Computed values

r2SCAN with half a core hole run on amorphous In-Ga-Zn oxide (In:Ga:Zn = 1:3:6), O atom (neighbours Zn at 2.03 Å (which has 4 O), Zn at 2.03 Å (4 O), In at 2.16 Å (6 O), In at 2.16 Å (5 O)), defect-free, quenched sample 6, 1 eV broadening, energy scale calibrated to ZnO's measured peak (remark: not checked against measurements; a learned potential made the glass) finished: O K-edge absorption cross section at the 1st of 3 peaks = 1.16 Mb, O K-edge absorption cross section at the 2nd of 3 peaks = 1.12 Mb, O K-edge NEXAFS cross section at the 3rd of 3 maxima = 0.35 Mb
r2SCAN with a full core hole run on a-Ga-Zn-O (cation ratio Ga:Zn = 5:1), O atom (neighbours Ga at 1.85 Å (which has 4 O), Ga at 1.91 Å (5 O), Ga at 2.00 Å (5 O)), non-defective cell, melt-quench realization 4, spectrum broadened by 1 eV, photon energies calibrated using the experimental ZnO peak (remark: not checked against measurements; a learned potential made the glass) finished: O K-edge absorption cross section at the 1st of 3 peaks = 1.26 Mb, O K-edge absorption cross section at the 2nd of 3 peaks = 0.81 Mb, O K-edge NEXAFS cross section at the 3rd of 3 maxima = 0.70 Mb
r2SCAN with half a core hole run on a-Ga-Zn-O (cation ratio Ga:Zn = 1:2), O atom (neighbours Zn at 1.95 Å (which has 4 O), Zn at 1.95 Å (4 O), Zn at 1.99 Å (3 O), Zn at 2.06 Å (4 O); 2.98 Å from the defect) at an O vacancy (charge 0; the missing O was bonded to 1 Ga and 2 Zn; nearest metals Zn at 1.3 Å, Ga at 1.6 Å, Zn at 1.7 Å, Zn at 3.4 Å and Ga at 3.5 Å), 1 eV broadening, energies calibrated against the measured ZnO peak (remark: not checked against measurements; a learned potential made the glass) finished: O K-edge absorption cross section at the 1st of 4 peaks = 0.88 Mb, O K-edge absorption cross section at the 2nd of 4 peaks = 0.87 Mb, O K-edge NEXAFS cross section at the 3rd of 4 maxima = 0.77 Mb, O K-edge XAS intensity at the top of peak 4 of 4 (as a cross section) = 0.69 Mb
LAK with a full core hole on r2SCAN geometries run on a-InGaZnO (In:Ga:Zn = 1:4:1), mean spectrum of 8 random O atoms, non-defective cell, melt-quench realization 1, spectrum broadened by 1 eV, photon energies calibrated using the experimental ZnO peak (remark: not checked against measurements; a learned potential made the glass) finished: oxygen K-shell absorption cross-section σ at the spectrum's only peak = 1.13 Mb
LAK with a full core hole on r2SCAN geometries run on a-InGaZnO (In:Ga:Zn = 1:3:2), O atom (neighbours Ga at 1.78 Å (which has 4 O), In at 2.04 Å (5 O), In at 2.13 Å (5 O)), non-defective cell, melt-quench realization 8, spectrum broadened by 1 eV, photon energies calibrated using the experimental ZnO peak (remark: not checked against measurements; a learned potential made the glass) finished: O K-edge absorption cross section at the 1st of 3 peaks = 0.80 Mb, O K-edge absorption cross section at the 2nd of 3 peaks = 0.78 Mb, O K-edge NEXAFS cross section at the 3rd of 3 maxima = 1.00 Mb
LAK with a full core hole on r2SCAN geometries run on a-In-Zn-O (cation ratio In:Zn = 2:1), O atom (neighbours In at 2.02 Å (which has 5 O), In at 2.10 Å (6 O), In at 2.13 Å (6 O)), non-defective cell, melt-quench realization 7, spectrum broadened by 1 eV, photon energies calibrated using the experimental ZnO peak (remark: not checked against measurements; a learned potential made the glass) finished: O K-edge absorption cross section at the 1st of 2 peaks = 0.93 Mb, O K-edge absorption cross section at the 2nd of 2 peaks = 0.85 Mb
r2SCAN with a full core hole run on a-Ga-Zn-O (cation ratio Ga:Zn = 2:1), O atom (neighbours Ga at 1.89 Å (which has 4 O), Ga at 1.92 Å (4 O), Ga at 1.94 Å (4 O); 2.19 Å from the defect) at an O vacancy (charge +2; the missing O was bonded to 3 Ga; nearest metals Ga at 1.7 Å, Ga at 1.9 Å, Ga at 2.5 Å, Ga at 3.3 Å and Zn at 3.3 Å), 1 eV broadening, energies calibrated against the measured ZnO peak (remark: not checked against measurements; a learned potential made the glass; includes a lasting rearrangement of the glass) finished: O K-edge absorption cross section at the 1st of 2 peaks = 1.45 Mb, O K-edge absorption cross section at the 2nd of 2 peaks = 0.62 Mb
r2SCAN with half a core hole run on a-Ga-Zn-O (cation ratio Ga:Zn = 1:1), O atom (neighbours Ga at 1.80 Å (which has 4 O), Zn at 1.91 Å (4 O), Zn at 1.95 Å (5 O)), non-defective cell, melt-quench realization 6, spectrum broadened by 1 eV, photon energies calibrated using the experimental ZnO peak (remark: not checked against measurements; a learned potential made the glass) finished: O K-edge absorption cross section at the 1st of 3 peaks = 1.13 Mb, O K-edge absorption cross section at the 2nd of 3 peaks = 0.87 Mb, O K-edge NEXAFS cross section at the 3rd of 3 maxima = 0.48 Mb